Calculated properties

Formula, Case, Method, Remark, Result
"MoOCl4(ads) → MoOCl3(ads) + Cl(ads) on Mo3Si(110) (Si termination, Mo precoverage 17.7 nm⁻²)", 1.35 nm² cell, harmonic transition-state theory on optB88-vdW//rev-vdW-DF2, "the same calculation in rev-vdW-DF2 missed its lab check on clean surfaces' barriers; may be too fast, as any rise to the separated fragments isn't counted", log10 of the reactive sticking coefficient at 300 °C 0.0
surface reaction CH3OH(ads) → CH3(ads) + OH(ads) on C2H5-covered Ru(10-15) (5.9 C2H5 per nm²), 1.35 nm² cell, harmonic transition-state theory on RPBE//rev-vdW-DF2, the layer has a lower arrangement that the search missed; the search may have missed a lower arrangement of the layer, "log10(reaction probability per collision from the gas) at 300 °C, site blocking by the layer ignored -25.9"
the reaction N2H4* → 2 NH2* on Ir(211) precovered with 1.6 (MeCp) per nm², 1.82 nm² cell, harmonic transition-state theory on rev-vdW-DF2, this method missed its lab check on clean surfaces' barriers; any barrier to entering the layer is left out, "log10(reaction probability per collision from the gas) at 300 °C, site blocking by the layer ignored 0.0"
surface reaction Rh(CH2CHCH2)(CO)2(ads) → Rh(CO)2(ads) + CH2CHCH2(ads) on NH-covered Rh(111) (6.0 NH per nm²), 1.01 nm² cell, harmonic transition-state theory on RPBE//rev-vdW-DF2, "the barrier may be too high, as the path starts above the reactants' lowest state; the layer rearranges into a higher form than its reference, and a lower one may exist; DFT didn't follow the whole path; may be too fast, as any rise to the separated fragments isn't counted", "log10(reaction probability per collision from the gas) at 300 °C, site blocking by the layer ignored -17.8"